Relaxed structures from a DFT study of these cases:
- P on Si's site with added H near the interface of Si4O5N2 on Si(001)
- P on Si's site near the interface of Si4O5N2 on Si(001)

They can include metastable forms and reference structures, such as a clean host or a free molecule. Learned potentials proposed many of the starting structures, and made any amorphous part.

A periodic cell (H6N22O54PSi153, charge -1), relaxed in r2SCAN:
236
Lattice="11.5491 0 0 0 11.5491 0 -0.5436 -0.5228 28.8671" pbc="T T T"
O 10.916 7.281 0.163
O 0.413 11.332 0.272
O 3.311 11.309 0.308
Si 10.32 11.408 0.501
Si 9.304 3.824 0.573
O 5.155 6.01 0.585
Si 4.577 7.521 0.645
Si 4.952 11.243 0.627
Si 2.204 3.548 0.657
Si 5.201 3.27 0.829
Si 9.473 7.438 1.011
Si 2.28 7.573 1.012
Si 1.855 11.338 1.11
Si 9.57 1.767 1.815
O 5.57 8.065 1.816
Si 5.479 5.222 2.034
Si 1.797 5.511 2.02
Si 9.561 9.573 1.96
Si 5.493 1.442 2.132
Si 1.844 1.812 2.225
Si 9.383 5.5 2.225
Si 5.546 9.652 2.279
Si 1.825 9.411 2.372
Si 7.589 1.705 3.255
Si 11.367 1.84 3.413
Si 11.407 5.546 3.421
Si 7.394 5.587 3.413
Si 7.626 9.639 3.384
Si 3.655 5.546 3.499
Si 11.348 9.442 3.512
Si 3.703 1.715 3.625
Si 3.698 9.552 3.729
Si 7.492 3.632 4.734
Si 7.509 7.595 4.7
Si 7.586 -0.084 4.82
Si 11.356 7.485 4.811
Si 11.376 11.427 4.794
Si 3.701 3.676 4.915
Si 11.384 3.693 4.857
Si 3.701 7.501 4.871
Si 3.65 11.433 5.045
Si 9.412 7.521 6.138
Si 1.753 3.677 6.244
Si 5.642 3.665 6.22
Si 9.415 3.689 6.156
Si 1.738 7.525 6.182
Si 5.647 7.544 6.174
Si 5.654 11.409 6.232
Si 9.48 11.432 6.194
Si 1.687 11.414 6.266
Si 5.656 5.622 7.543
Si 9.426 5.617 7.53
Si 1.71 9.444 7.547
Si 9.444 9.468 7.503
Si 1.724 1.772 7.612
Si 5.623 1.758 7.594
Si 9.454 1.786 7.565
Si 1.738 5.63 7.576
Si 5.623 9.452 7.558
Si 3.677 1.745 8.918
Si 7.537 1.755 8.939
Si 3.709 5.627 8.899
Si 7.54 5.621 8.941
Si 11.351 5.622 8.925
Si 3.653 9.47 8.896
Si 7.544 9.493 8.91
Si 11.353 9.487 8.905
Si 11.361 1.774 8.956
Si -0.183 -0.159 10.319
Si 3.656 -0.178 10.312
Si 7.522 -0.161 10.323
Si -0.173 3.691 10.298
Si 3.683 3.673 10.278
Si 7.521 3.676 10.274
Si -0.175 7.585 10.26
P 3.653 7.575 10.271
Si 7.524 7.579 10.264
Si 9.434 3.642 11.617
Si 1.767 3.656 11.64
Si 5.6 3.675 11.63
Si 5.565 7.645 11.603
Si 9.46 7.609 11.634
Si 1.751 -0.159 11.693
Si 5.568 -0.16 11.667
Si 9.449 -0.152 11.69
Si 1.747 7.586 11.655
Si 9.475 5.616 12.837
Si 5.514 5.682 12.844
Si 5.558 1.756 13.026
Si 1.766 5.597 12.952
Si 1.742 1.762 13.071
Si 9.437 1.763 13.063
Si 1.805 9.479 13.078
Si 5.59 9.525 13.105
Si 9.438 9.497 13.081
Si 7.505 5.796 14.037
Si -0.214 5.462 14.243
Si 3.687 5.683 14.325
Si 7.475 1.734 14.393
Si 3.671 1.819 14.448
Si -0.157 9.423 14.402
Si -0.191 1.717 14.45
Si 3.7 9.466 14.54
Si 7.541 9.622 14.521
Si 7.309 3.877 15.285
Si -0.133 7.375 15.535
Si 7.515 7.551 15.6
Si -0.197 -0.231 15.814
Si 3.728 -0.094 15.828
Si -0.265 3.629 15.832
Si 3.604 3.813 15.758
Si 3.722 7.484 15.888
Si 7.616 -0.019 16.057
Si 9.061 3.874 16.74
Si 5.614 4.455 16.81
Si 9.477 7.096 16.776
Si 1.673 6.884 16.934
Si 1.735 0.18 17.032
Si 5.77 6.8 16.957
H 1.71 1.678 17.063
Si 1.692 4.385 17.069
Si 5.579 -0.043 17.313
N 9.279 5.438 17.417
Si 9.674 -0.031 17.479
O 8.3 2.771 17.775
O 1.358 7.853 18.238
O 5.365 10.113 18.225
N 5.65 1.344 18.436
O 6.037 3.954 18.358
N 9.766 7.64 18.422
O 10.233 1.123 18.547
O 6.275 6.98 18.519
O 9.47 10.246 18.477
Si 6.901 2.601 18.605
O 1.973 3.716 18.556
Si 9.697 6.011 18.948
Si 1.84 -0.053 19.364
Si 9.381 8.942 19.427
O 11.128 5.446 19.464
N 3.557 -0.102 19.626
O 3.41 8.669 19.575
Si 4.424 9.941 19.562
Si 1.8 8.377 19.694
Si 4.538 1.322 19.795
Si 7.134 7.061 19.892
Si 10.864 1.325 20.044
N 1.042 1.489 19.962
Si 1.919 3.04 20.032
N 7.795 8.665 20.024
O 7.41 2.314 20.109
N 8.482 5.923 20.129
N 1.181 9.993 20.065
N 3.482 2.527 20.576
O 1.353 7.103 20.688
O 7.556 -0.305 20.818
Si 0.442 5.702 20.821
O 10.365 9.029 20.773
O 5.406 9.704 20.827
O 10.602 0 20.927
O 10.147 2.507 20.902
H 6.145 6.832 20.946
O 1.322 4.296 20.98
Si 7.011 9.742 21.079
Si 7.048 1.185 21.237
Si -0.108 10.196 21.189
N 5.368 1.161 21.349
Si 9.012 5.645 21.733
N 10.746 5.867 22.033
H 2.899 0.524 22.093
Si 3.878 1.613 22.077
O 8.62 4.157 22.232
Si 9.252 2.674 22.268
O 7.996 1.653 22.461
O 8.1 6.695 22.563
O 7.314 9.27 22.614
O 0.537 10.369 22.679
Si 7.23 7.814 23.325
O 5.643 7.422 23.37
O 3.95 2.047 23.649
O 10.177 2.447 23.565
H 1.24 4.707 23.742
Si 10.96 6.158 23.722
O 10.804 7.743 24.073
Si 1.01 10.889 24.168
H 7.077 4.379 24.335
N 0.861 5.456 24.309
O 3.23 8.086 24.335
O 2.519 -0.07 24.369
O 9.647 5.532 24.462
O 0.06 0.557 24.63
Si 4.71 7.508 24.691
Si 3.586 1.037 24.918
Si 10.49 1.67 24.945
N 7.837 7.746 24.926
N 0.881 9.482 25.129
N 7.111 4.949 25.168
Si 8.385 6.083 25.323
Si 10.908 8.753 25.347
O 4.92 0.266 25.417
O 4.603 6.023 25.374
O 9.793 9.915 25.429
Si 2.2 8.498 25.543
O 9.211 0.921 25.599
N 5.38 8.617 25.82
O 11.007 2.788 25.977
Si 1.351 5.542 25.966
Si 7.061 8.829 26.04
N 7.276 10.55 26.022
O 3.033 1.948 26.133
Si 5.736 5.139 26.17
O 1.81 7.072 26.21
Si 8.904 11.015 26.246
O 2.482 4.465 26.39
O 2.962 9.379 26.649
Si 5.935 -0.086 26.655
O 10.883 7.911 26.721
N 5.101 3.667 26.792
N 8.872 6.153 26.946
Si 3.407 3.282 27.018
N 0.007 5.252 27.008
Si 4.455 9.097 27.174
O 6.495 1.295 27.293
Si -0.389 3.611 27.354
O 6.298 6.032 27.414
Si 10.461 6.506 27.429
O 7.455 8.378 27.556
O 9.233 11.009 27.834
Si 6.083 2.746 27.932
N 5.104 10.532 27.878
Si 7.63 6.792 27.956
O 0.738 2.829 28.192
O 4.37 7.873 28.206
O 9.895 3.58 28.321
O 7.442 3.438 28.468
H 1.214 7.299 28.526
N 3.198 2.977 28.727

A periodic cell (H6N22O54PSi153, charge -1), relaxed in r2SCAN:
236
Lattice="11.5491 0 0 0 11.5491 0 -0.5436 -0.5228 28.8671" pbc="T T T"
O 10.918 7.318 0.148
O 0.408 11.38 0.287
O 3.312 11.353 0.319
Si 10.313 11.441 0.491
Si 9.299 3.89 0.556
O 5.157 6.059 0.586
Si 4.572 7.567 0.648
Si 4.955 11.286 0.628
Si 2.2 3.597 0.66
Si 5.202 3.328 0.827
Si 9.473 7.479 0.99
Si 2.274 7.625 1.01
Si 1.854 11.385 1.119
Si 9.566 1.836 1.756
O 5.555 8.107 1.828
Si 9.559 9.596 1.949
Si 5.477 5.283 2.042
Si 1.792 5.569 2.028
Si 5.497 1.498 2.125
Si 1.84 1.865 2.225
Si 9.377 5.57 2.23
Si 5.542 9.696 2.289
Si 1.823 9.457 2.379
Si 7.614 1.784 3.217
Si 11.334 1.921 3.369
Si 11.401 5.625 3.437
Si 7.393 5.667 3.427
Si 7.63 9.67 3.382
Si 3.652 5.61 3.509
Si 11.337 9.471 3.505
Si 3.704 1.773 3.62
Si 3.695 9.608 3.741
Si 11.319 -0.053 4.703
Si 7.638 -0.011 4.742
Si 7.513 3.699 4.712
Si 11.365 3.753 4.837
Si 7.476 7.655 4.761
Si 3.703 3.735 4.911
Si 11.387 7.549 4.87
Si 3.701 7.562 4.891
Si 3.647 -0.049 5.04
Si 1.599 -0.037 6.144
Si 5.738 -0.037 6.109
Si 9.484 -0.092 6.18
Si 9.416 3.721 6.167
Si 1.728 3.782 6.205
Si 5.668 3.774 6.184
Si 9.412 7.548 6.16
Si 1.788 7.608 6.269
Si 5.595 7.628 6.262
Si 1.682 1.847 7.499
Si 5.669 1.839 7.482
Si 9.454 9.492 7.525
Si 1.737 9.639 7.531
Si 5.618 9.653 7.528
Si 9.456 1.795 7.572
Si 9.42 5.639 7.565
Si 1.808 5.658 7.635
Si 5.585 5.659 7.61
Si 3.674 10.595 8.531
Si 3.679 1.493 8.647
Si -0.162 1.769 8.94
Si 7.517 1.752 8.925
Si 11.378 5.629 8.931
Si -0.16 9.497 8.91
Si 7.523 9.505 8.91
Si 7.51 5.63 8.953
Si 3.699 5.52 9.069
Si 3.68 3.389 10.144
Si -0.16 -0.171 10.326
Si 7.504 -0.17 10.333
Si -0.164 3.673 10.289
Si 7.51 3.662 10.27
Si -0.128 7.582 10.283
Si 7.478 7.582 10.286
P 3.639 7.981 10.482
Si 3.651 10.336 10.78
Si 1.809 3.546 11.591
Si 5.554 3.565 11.581
Si 9.436 3.613 11.602
Si 9.457 7.596 11.614
Si 9.453 -0.175 11.684
Si 1.776 7.533 11.741
Si 5.536 7.617 11.691
Si 5.584 11.252 11.74
Si 1.73 11.249 11.772
Si 5.498 5.588 12.809
Si 9.476 5.588 12.821
Si 1.787 5.489 12.927
Si 5.55 1.674 13.017
Si 1.755 1.68 13.06
Si 9.439 1.733 13.058
Si 9.44 9.465 13.09
Si 1.726 9.39 13.207
Si 5.669 9.443 13.228
Si 7.495 5.711 14.004
Si -0.204 5.382 14.214
Si 3.692 5.608 14.315
Si -0.182 1.655 14.435
Si 7.473 1.667 14.383
Si 3.671 1.754 14.45
Si -0.215 9.353 14.488
Si 3.704 9.412 14.569
Si 7.592 9.559 14.591
Si 7.321 3.808 15.279
Si -0.141 7.274 15.548
Si 7.534 7.459 15.593
Si -0.206 -0.269 15.839
Si 3.726 -0.147 15.847
Si -0.269 3.564 15.821
Si 3.605 3.749 15.76
Si 3.728 7.417 15.884
Si 7.626 -0.057 16.087
Si 9.058 3.795 16.749
Si 5.618 4.396 16.8
Si 9.477 6.988 16.783
Si 1.68 6.824 16.941
Si 1.734 0.141 17.045
Si 5.774 6.745 16.953
H 1.715 1.639 17.066
Si 1.692 4.321 17.069
Si 5.576 -0.084 17.328
N 9.271 5.347 17.448
Si 9.673 -0.067 17.5
O 8.289 2.692 17.776
O 1.368 7.799 18.242
O 5.357 10.071 18.235
O 6.041 3.913 18.352
N 9.757 7.574 18.419
N 5.645 1.301 18.453
O 6.272 6.932 18.516
O 9.497 10.191 18.477
O 10.226 1.089 18.564
Si 6.894 2.557 18.614
O 1.956 3.669 18.566
Si 9.685 5.95 18.967
Si 1.835 -0.09 19.376
Si 9.388 8.887 19.422
O 11.12 5.394 19.48
N 3.551 -0.141 19.643
O 3.406 8.63 19.59
Si 4.419 9.902 19.573
Si 1.796 8.335 19.698
Si 4.533 1.283 19.809
Si 7.126 7.03 19.891
N 1.035 1.449 19.981
Si 1.91 3.002 20.045
N 7.794 8.633 20.013
Si 10.857 1.289 20.06
O 7.399 2.3 20.125
N 8.469 5.89 20.145
N 1.174 9.951 20.067
N 3.477 2.495 20.581
O 1.347 7.063 20.694
O 7.551 -0.322 20.796
Si 0.434 5.665 20.831
O 10.367 8.982 20.774
O 5.41 9.672 20.832
O 10.585 -0.042 20.93
O 10.141 2.476 20.913
H 6.134 6.815 20.945
O 1.317 4.259 20.995
Si 7.018 9.722 21.064
Si 7.044 1.161 21.244
Si -0.114 10.16 21.191
N 5.364 1.133 21.365
Si 8.999 5.625 21.749
N 10.736 5.848 22.039
H 2.903 0.504 22.112
Si 3.876 1.597 22.087
O 8.606 4.136 22.244
Si 9.243 2.655 22.275
O 7.998 1.621 22.468
O 8.087 6.68 22.575
O 7.336 9.268 22.6
O 0.54 10.368 22.676
Si 7.229 7.82 23.321
O 5.636 7.45 23.365
O 10.172 2.459 23.572
O 3.938 2.061 23.651
H 1.253 4.74 23.737
Si 10.956 6.171 23.719
O 10.798 7.761 24.052
Si 1.008 10.903 24.163
H 7.074 4.395 24.333
N 0.865 5.484 24.304
O 3.224 8.118 24.332
O 2.515 -0.054 24.382
O 9.647 5.549 24.468
O 0.058 0.572 24.623
Si 4.704 7.539 24.686
Si 3.579 1.059 24.926
N 7.831 7.766 24.922
Si 10.493 1.687 24.95
N 0.874 9.501 25.127
N 7.104 4.973 25.161
Si 8.38 6.104 25.32
Si 10.9 8.772 25.326
O 4.919 0.298 25.421
O 4.595 6.052 25.365
O 9.784 9.935 25.402
Si 2.197 8.527 25.544
O 9.214 0.943 25.607
N 5.374 8.649 25.816
O 11.011 2.805 25.982
Si 1.353 5.574 25.959
Si 7.055 8.856 26.032
N 7.272 10.579 26.016
O 3.028 1.972 26.142
Si 5.728 5.169 26.16
O 1.817 7.1 26.213
Si 8.903 11.03 26.234
O 2.478 4.49 26.381
O 2.959 9.412 26.649
Si 5.937 -0.051 26.657
O 10.873 7.933 26.701
N 5.095 3.697 26.783
N 8.865 6.177 26.941
Si 3.403 3.313 27.017
N 0.007 5.284 26.995
Si 4.453 9.134 27.172
O 6.493 1.331 27.301
Si -0.389 3.648 27.348
O 6.289 6.066 27.402
Si 10.456 6.532 27.416
O 7.451 8.408 27.546
O 9.242 11.005 27.819
Si 6.082 2.789 27.927
Si 7.622 6.821 27.946
N 5.103 10.569 27.878
O 0.728 2.867 28.201
O 4.374 7.916 28.21
O 9.892 3.656 28.312
O 7.437 3.497 28.452
H 1.209 7.348 28.522
N 3.194 3.029 28.73

A periodic cell (H6N22O54PSi153, net moment 1 μB), relaxed in r2SCAN:
236
Lattice="11.5491 0 0 0 11.5491 0 -0.5436 -0.5228 28.8671" pbc="T T T"
O 10.915 7.284 0.165
O 0.405 11.341 0.289
O 3.309 11.316 0.319
Si 10.311 11.413 0.5
Si 9.302 3.832 0.572
O 5.153 6.015 0.589
Si 4.576 7.526 0.648
Si 4.951 11.246 0.623
Si 2.2 3.549 0.653
Si 5.198 3.273 0.825
Si 9.471 7.441 1.006
Si 2.277 7.578 1.01
Si 1.851 11.343 1.115
Si 9.568 1.776 1.82
O 5.559 8.064 1.832
Si 5.475 5.225 2.033
Si 1.795 5.517 2.018
Si 9.557 9.575 1.958
Si 5.491 1.447 2.134
Si 1.843 1.817 2.229
Si 9.381 5.507 2.227
Si 5.54 9.655 2.28
Si 1.822 9.413 2.373
Si 7.585 1.71 3.263
Si 11.366 1.846 3.418
Si 11.406 5.55 3.422
Si 7.392 5.592 3.413
Si 7.621 9.644 3.384
Si 3.652 5.55 3.499
Si 11.344 9.447 3.51
Si 3.702 1.717 3.628
Si 3.693 9.557 3.731
Si 7.494 3.64 4.736
Si 7.505 7.6 4.698
Si 7.582 -0.081 4.822
Si 11.354 7.489 4.808
Si 11.373 11.431 4.793
Si 3.701 3.68 4.914
Si 11.384 3.699 4.861
Si 3.7 7.504 4.867
Si 3.646 11.437 5.047
Si 9.409 7.524 6.134
Si 1.755 3.679 6.244
Si 5.639 3.667 6.221
Si 9.416 3.692 6.159
Si 1.736 7.527 6.178
Si 5.644 7.547 6.173
Si 5.651 11.413 6.231
Si 9.479 11.436 6.193
Si 1.684 11.42 6.266
Si 5.656 5.629 7.548
Si 9.422 5.621 7.531
Si 1.707 9.447 7.546
Si 9.444 9.47 7.502
Si 1.723 1.774 7.614
Si 5.625 1.76 7.595
Si 9.454 1.787 7.567
Si 1.737 5.635 7.578
Si 5.624 9.455 7.558
Si 3.678 1.748 8.916
Si 7.538 1.755 8.941
Si 3.703 5.63 8.906
Si 7.54 5.621 8.944
Si 11.349 5.623 8.924
Si 3.652 9.477 8.891
Si 7.544 9.492 8.91
Si 11.351 9.488 8.904
Si 11.362 1.776 8.958
Si -0.18 -0.16 10.316
Si 3.658 -0.174 10.308
Si 7.525 -0.161 10.322
Si -0.175 3.692 10.297
Si 3.684 3.674 10.279
Si 7.523 3.676 10.275
Si -0.174 7.585 10.257
P 3.658 7.584 10.264
Si 7.528 7.578 10.264
Si 9.436 3.642 11.619
Si 1.766 3.655 11.64
Si 5.602 3.674 11.632
Si 5.571 7.643 11.606
Si 9.462 7.607 11.636
Si 1.754 -0.162 11.692
Si 5.57 -0.159 11.666
Si 9.453 -0.153 11.688
Si 1.749 7.576 11.653
Si 9.476 5.614 12.84
Si 5.516 5.68 12.847
Si 5.56 1.755 13.027
Si 1.769 5.59 12.956
Si 1.744 1.759 13.07
Si 9.44 1.762 13.062
Si 1.812 9.475 13.079
Si 5.594 9.524 13.106
Si 9.443 9.496 13.079
Si 7.508 5.795 14.036
Si -0.213 5.456 14.243
Si 3.689 5.678 14.325
Si -0.188 1.712 14.448
Si 7.478 1.731 14.39
Si 3.672 1.814 14.447
Si -0.154 9.418 14.399
Si 3.706 9.462 14.541
Si 7.547 9.62 14.517
Si 7.314 3.873 15.282
Si -0.129 7.37 15.535
Si 7.52 7.551 15.599
Si -0.188 -0.236 15.812
Si 3.731 -0.097 15.827
Si -0.264 3.623 15.832
Si 3.606 3.809 15.758
Si 3.727 7.479 15.888
Si 7.617 -0.017 16.058
Si 9.061 3.869 16.741
Si 5.618 4.45 16.808
Si 9.481 7.089 16.779
Si 1.676 6.882 16.938
Si 1.741 0.174 17.034
H 1.72 1.673 17.049
Si 5.774 6.8 16.958
Si 1.695 4.378 17.073
Si 5.579 -0.045 17.317
N 9.283 5.432 17.414
Si 9.678 -0.039 17.48
O 8.299 2.761 17.766
O 1.36 7.85 18.236
O 5.363 10.108 18.218
N 5.649 1.342 18.432
O 6.042 3.952 18.351
N 9.769 7.635 18.419
O 10.239 1.118 18.537
O 6.279 6.975 18.515
O 9.469 10.236 18.468
Si 6.903 2.596 18.605
O 1.976 3.708 18.555
Si 9.698 6.006 18.951
Si 1.842 -0.057 19.37
Si 9.382 8.936 19.428
O 11.131 5.441 19.461
N 3.559 -0.106 19.62
O 3.411 8.664 19.567
Si 4.426 9.936 19.559
Si 1.802 8.373 19.695
Si 4.539 1.319 19.797
Si 7.134 7.057 19.894
Si 10.865 1.321 20.041
N 1.043 1.484 19.958
Si 1.92 3.035 20.035
N 7.795 8.66 20.021
O 7.414 2.309 20.105
N 8.482 5.918 20.127
N 1.183 9.989 20.064
N 3.483 2.523 20.575
O 1.354 7.098 20.684
O 7.558 -0.308 20.811
Si 0.441 5.698 20.822
O 10.367 9.024 20.769
O 5.408 9.7 20.822
O 10.599 -0.007 20.916
O 10.147 2.503 20.896
H 6.14 6.828 20.943
O 1.322 4.291 20.978
Si 7.013 9.739 21.078
Si 7.051 1.18 21.236
Si -0.108 10.193 21.189
N 5.371 1.159 21.347
Si 9.011 5.642 21.735
N 10.746 5.866 22.032
H 2.904 0.52 22.092
Si 3.882 1.611 22.079
O 8.621 4.153 22.229
Si 9.254 2.671 22.266
O 8 1.648 22.458
O 8.098 6.694 22.56
O 7.316 9.269 22.612
O 0.535 10.371 22.678
Si 7.23 7.814 23.325
O 5.642 7.424 23.37
O 3.952 2.046 23.65
O 10.181 2.447 23.561
H 1.238 4.707 23.746
Si 10.959 6.159 23.722
O 10.802 7.744 24.074
Si 1.009 10.89 24.168
H 7.075 4.377 24.338
N 0.86 5.457 24.31
O 3.228 8.089 24.337
O 2.519 -0.069 24.37
O 9.645 5.532 24.46
O 0.06 0.557 24.633
Si 4.708 7.51 24.69
Si 3.585 1.037 24.918
Si 10.489 1.671 24.943
N 7.837 7.747 24.926
N 0.88 9.484 25.13
N 7.109 4.95 25.17
Si 8.384 6.083 25.322
Si 10.907 8.754 25.347
O 4.919 0.268 25.421
O 4.6 6.025 25.376
O 9.792 9.917 25.433
Si 2.198 8.5 25.544
O 9.21 0.924 25.599
N 5.38 8.618 25.822
O 11.003 2.79 25.977
Si 1.35 5.545 25.966
Si 7.061 8.83 26.039
N 7.276 10.552 26.025
O 3.032 1.948 26.135
Si 5.733 5.142 26.169
O 1.809 7.074 26.214
Si 8.902 11.018 26.244
O 2.478 4.466 26.394
Si 5.935 -0.083 26.654
O 10.881 7.913 26.724
O 2.96 9.378 26.655
N 5.099 3.669 26.795
N 8.871 6.152 26.947
Si 3.405 3.284 27.015
N 0.006 5.254 27.011
Si 4.455 9.1 27.173
O 6.495 1.296 27.299
Si -0.393 3.614 27.352
O 6.294 6.032 27.418
Si 10.46 6.508 27.428
O 7.455 8.38 27.557
O 9.229 11.017 27.836
Si 6.082 2.749 27.929
N 5.102 10.537 27.881
Si 7.627 6.793 27.952
O 0.728 2.827 28.197
O 4.376 7.883 28.217
O 9.892 3.587 28.325
O 7.436 3.441 28.48
H 1.21 7.304 28.524
N 3.194 2.979 28.729

A periodic cell (H6N22O54PSi153, net moment 1 μB), relaxed in r2SCAN:
236
Lattice="11.5491 0 0 0 11.5491 0 -0.5436 -0.5228 28.8671" pbc="T T T"
O 10.919 7.321 0.147
O 0.405 11.394 0.289
O 3.312 11.369 0.319
Si 10.311 11.453 0.484
Si 9.299 3.902 0.55
O 5.158 6.067 0.582
Si 4.573 7.575 0.643
Si 4.955 11.294 0.617
Si 2.201 3.604 0.651
Si 5.205 3.334 0.818
Si 9.472 7.487 0.98
Si 2.273 7.634 0.997
Si 1.853 11.397 1.113
Si 9.566 1.851 1.755
O 5.544 8.111 1.838
Si 9.558 9.605 1.936
Si 5.478 5.289 2.034
Si 1.791 5.58 2.017
Si 5.499 1.506 2.118
Si 1.839 1.877 2.22
Si 9.377 5.582 2.225
Si 5.54 9.704 2.279
Si 1.823 9.465 2.367
Si 7.612 1.797 3.212
Si 11.335 1.935 3.364
Si 11.402 5.639 3.428
Si 7.393 5.681 3.417
Si 7.631 9.682 3.366
Si 3.651 5.623 3.496
Si 11.335 9.484 3.491
Si 3.705 1.786 3.608
Si 3.692 9.622 3.729
Si 7.643 -0.002 4.729
Si 11.313 -0.042 4.69
Si 7.521 3.716 4.703
Si 7.482 7.671 4.746
Si 11.359 3.77 4.83
Si 3.703 3.75 4.898
Si 3.701 7.575 4.875
Si 11.382 7.565 4.856
Si 3.645 -0.035 5.027
Si 1.594 -0.019 6.125
Si 5.74 -0.021 6.088
Si 9.484 -0.087 6.174
Si 9.416 3.729 6.169
Si 1.727 3.791 6.19
Si 5.669 3.782 6.167
Si 1.788 7.64 6.247
Si 9.412 7.558 6.153
Si 5.597 7.659 6.24
Si 1.669 1.861 7.487
Si 5.685 1.851 7.466
Si 9.454 9.497 7.519
Si 1.73 9.666 7.519
Si 5.628 9.678 7.516
Si 9.457 1.797 7.569
Si 1.761 5.689 7.604
Si 5.629 5.687 7.578
Si 9.419 5.651 7.563
Si 3.675 10.619 8.511
Si 3.682 1.529 8.608
Si 7.519 1.748 8.927
Si -0.164 1.767 8.943
Si 3.696 5.452 8.936
Si 11.365 5.635 8.945
Si -0.161 9.5 8.906
Si 7.524 9.507 8.907
Si 7.52 5.634 8.966
Si 3.681 3.39 10.177
Si -0.164 -0.179 10.327
Si 7.503 -0.178 10.335
Si -0.169 3.67 10.29
Si 7.514 3.657 10.27
Si -0.129 7.591 10.291
Si 7.48 7.589 10.292
P 3.642 7.961 10.55
Si 3.648 10.315 10.742
Si 1.794 3.537 11.602
Si 5.568 3.553 11.592
Si 9.435 3.609 11.609
Si 9.457 7.596 11.624
Si 9.451 -0.179 11.691
Si 5.561 7.603 11.728
Si 5.581 11.211 11.744
Si 1.754 7.522 11.778
Si 1.726 11.207 11.775
Si 5.502 5.568 12.833
Si 9.476 5.583 12.824
Si 5.538 1.648 13.019
Si 1.782 5.473 12.95
Si 1.765 1.654 13.058
Si 9.439 1.727 13.061
Si 9.439 9.462 13.1
Si 1.717 9.374 13.243
Si 5.676 9.427 13.262
Si 7.501 5.701 14.018
Si -0.211 5.372 14.227
Si 3.69 5.596 14.331
Si -0.18 1.641 14.434
Si 7.471 1.651 14.383
Si 3.669 1.741 14.46
Si -0.226 9.347 14.51
Si 3.703 9.398 14.593
Si 7.6 9.555 14.612
Si 7.32 3.793 15.283
Si -0.144 7.264 15.559
Si 7.532 7.449 15.604
Si -0.267 3.55 15.825
Si 3.603 3.737 15.771
Si -0.206 -0.272 15.85
Si 3.724 -0.155 15.861
Si 3.725 7.401 15.902
Si 7.626 -0.061 16.1
Si 9.058 3.78 16.756
Si 5.62 4.385 16.805
Si 9.474 6.975 16.794
Si 5.774 6.733 16.965
Si 1.674 6.814 16.956
Si 1.733 0.133 17.058
H 1.716 1.631 17.063
Si 1.689 4.311 17.08
Si 5.575 -0.091 17.34
Si 9.673 -0.073 17.512
N 9.272 5.332 17.451
O 8.286 2.676 17.773
O 1.363 7.796 18.247
O 5.354 10.06 18.236
O 6.045 3.904 18.353
N 9.755 7.562 18.423
N 5.644 1.294 18.457
O 6.273 6.92 18.522
O 9.497 10.178 18.474
O 10.227 1.084 18.567
Si 6.894 2.546 18.622
O 1.953 3.655 18.57
Si 9.684 5.938 18.974
Si 1.835 -0.097 19.391
Si 9.388 8.877 19.427
O 11.122 5.385 19.48
N 3.552 -0.149 19.644
O 3.405 8.622 19.589
Si 4.418 9.893 19.579
Si 1.795 8.329 19.707
Si 4.532 1.276 19.817
Si 7.125 7.022 19.9
N 1.035 1.44 19.988
N 7.793 8.626 20.013
Si 10.856 1.283 20.067
O 7.401 2.294 20.129
Si 1.91 2.993 20.054
N 8.466 5.88 20.149
N 1.174 9.945 20.074
N 3.478 2.488 20.583
O 1.347 7.055 20.696
O 7.55 -0.327 20.791
Si 0.434 5.657 20.836
O 10.367 8.974 20.775
O 5.411 9.665 20.834
O 10.579 -0.051 20.929
O 10.139 2.473 20.912
O 1.317 4.252 20.998
H 6.13 6.808 20.951
Si 7.019 9.717 21.065
Si 7.046 1.154 21.25
Si -0.117 10.154 21.198
N 5.366 1.129 21.369
Si 8.998 5.619 21.755
N 10.735 5.844 22.04
H 2.906 0.501 22.116
Si 3.878 1.596 22.093
O 8.603 4.13 22.247
Si 9.244 2.651 22.277
O 8.002 1.613 22.471
O 8.087 6.678 22.574
O 7.342 9.267 22.601
O 0.537 10.37 22.68
Si 7.23 7.819 23.321
O 5.637 7.453 23.363
O 10.18 2.458 23.568
O 3.936 2.065 23.654
H 1.254 4.74 23.739
Si 10.958 6.172 23.719
O 10.799 7.763 24.052
Si 1.01 10.905 24.166
H 7.076 4.393 24.335
N 0.867 5.487 24.303
O 3.224 8.125 24.331
O 2.517 -0.054 24.384
O 9.648 5.549 24.468
O 0.062 0.575 24.629
Si 4.703 7.544 24.682
Si 3.578 1.06 24.927
Si 10.496 1.689 24.948
N 7.833 7.767 24.922
N 0.874 9.503 25.13
N 7.104 4.975 25.16
Si 8.381 6.104 25.318
Si 10.9 8.774 25.325
O 4.922 0.304 25.42
O 4.594 6.058 25.365
O 9.785 9.938 25.404
Si 2.198 8.53 25.544
O 9.214 0.948 25.603
N 5.376 8.654 25.812
O 11.009 2.81 25.98
Si 1.355 5.578 25.957
Si 7.057 8.861 26.028
N 7.274 10.583 26.014
O 3.028 1.972 26.145
Si 5.727 5.175 26.155
O 1.819 7.104 26.216
Si 8.904 11.036 26.228
O 2.479 4.494 26.381
Si 5.941 -0.044 26.651
O 10.873 7.936 26.701
O 2.959 9.414 26.652
N 5.096 3.701 26.78
N 8.866 6.178 26.941
Si 3.404 3.317 27.01
N 0.01 5.288 26.995
Si 4.456 9.141 27.166
O 6.499 1.336 27.3
Si -0.388 3.653 27.343
O 6.288 6.07 27.401
Si 10.457 6.536 27.413
O 7.452 8.413 27.545
O 9.238 11.018 27.817
Si 6.085 2.795 27.917
Si 7.621 6.826 27.938
N 5.105 10.577 27.874
O 0.726 2.87 28.2
O 4.386 7.93 28.216
O 9.896 3.662 28.314
O 7.435 3.506 28.453
H 1.205 7.362 28.513
N 3.195 3.035 28.728
